{"compound": "Al_Ni substitutional defect at the (101) twin boundary in MnP-type NiSi", "system": "one solute atom per 1.01 nm²", "method": "r²SCAN", "remark": "not checked against measurements; the solute relaxes over 1 Å off that site", "solute segregation energy to the energetically preferred site from a substitutional site in bulk NiSi (negative if bound) [eV]": -1.74}